[PBE+D3(BJ)] vanadium oxide VO2 in P-3m1, #164: ΔEf = -2.11 eV per atom [measured: VO2 (alpha, monoclinic, P21/c): formation enthalpy -717.6 kJ/mol (298 K)]